A neutral Th-site vacancy in Pt2Th [Fd-3m] (24 atoms/cell) was studied in r2SCAN+SOC, where its density of states within about 0.4 eV of the Fermi level equals 0.533 states/eV per atom.
The (100) surface of In3P2As [I-4m2] (6.3 Å film) was studied in HSE06@PBE, where its ionization potential equals 5.42 eV.